DFT results

Calculations on a silver interstitial defect in cubic CeO2 with HSE06 hybrid DFT (remark: a lower state may be missing; less sure for a partly filled d or f shell; r2SCAN misplaces the host's 4f levels; a charge may not be stable; the host's gap may be too narrow; this method missed its lab check) yield a transition level ε(3+/2+) measured from the VBM of 0.92 eV, a transition level ε(3+/2+) measured down from the CBM of 2.71 eV, a transition level ε(2+/1+) measured from the VBM of 0.95 eV and a transition level ε(2+/1+) measured down from the CBM of 2.67 eV.
With HSE06 hybrid DFT, we obtain for a ruthenium interstitial defect in rhombohedral BaTiO3 (remark: a lower state may be missing; less sure for a partly filled d or f shell; the host's gap is unsure; this method missed its lab check) a transition level ε(1+/0) measured from the VBM of 3.33 eV and a transition level ε(1+/0) measured down from the CBM of 0.83 eV.
Calculations on a pair made of magnesium substituting for silicon and titanium substituting for silicon in β-Si3N4 (net magnetization 0 μB (q = -2), 1 μB (q = -3)) with r2SCAN meta-GGA (remark: the pair isn't bound at some charges; this method missed its lab check) yield a transition level ε(2-/3-) measured from the VBM of 4.46 eV and a transition level ε(2-/3-) measured down from the CBM of 0.52 eV.
Calculations on niobium substituting for tantalum in LiNbO3-type LiTaO3 with DD-RSH-CAM (remark: less sure for a partly filled d or f shell; the carriers may be the host's own; a charge may not be stable) yield a transition level ε(4+/3+) measured from the VBM of 1.71 eV, a transition level ε(4+/3+) measured down from the CBM of 4.83 eV, a transition level ε(3+/0) measured from the VBM of 1.82 eV and a transition level ε(3+/0) measured down from the CBM of 4.73 eV.
With DD-r2SCAN, we obtain for N on O's site in HfSiO4 in I41/amd (net spin 1 μB at charge +4 and 2 μB at charge +3) (remark: it has rearranged away from the named sites; the same atoms are lower as another defect; one charge is never the lowest (negative U); the spin is unsure) a transition level ε(4+/3+) measured from the VBM of 3.44 eV and a transition level ε(4+/3+) measured down from the CBM of 5.14 eV.
With r2SCAN with HSE06 band edges, we obtain for carbon substituting for selenium in cubic MgZn3Se4 in P-43m (ordered phase of the alloy) (remark: a charge may not be stable; the host's gap may be too narrow) a transition level ε(3+/1+) measured from the VBM of 0.14 eV and a transition level ε(3+/1+) measured down from the CBM of 2.50 eV.
Calculations on Sc on Mo's site in 2H-MoTe2 in P63/mmc with r2SCAN+rVV10 with HSE06 band edges (remark: less sure for a partly filled d or f shell; this method missed its lab check) yield a transition level ε(0/1-) measured from the VBM of 0.49 eV, a transition level ε(0/1-) measured down from the CBM of 0.69 eV, a transition level ε(1-/2-) measured from the VBM of 0.82 eV and a transition level ε(1-/2-) measured down from the CBM of 0.37 eV.
With HISS, we obtain for Si on Ga's site next to a vacancy of Ga in wurtzite GaN in P63mc (net spin 1 μB at charge -1 and 0 μB at charge -2) (remark: this method missed its lab check) a transition level ε(1-/2-) measured from the VBM of 2.31 eV and a transition level ε(1-/2-) measured down from the CBM of 1.74 eV.